Calculated properties

| crystal | symmetry | system | method | magnetization M [μ_B/atom] |
|---|---|---|---|---|
| CoCu | P-6m2, no. 187 | - | PBE | 0.8 |
| iron (Fe) | - | (111) film, film thickness ~12 Å | PBEsol | 2.3 |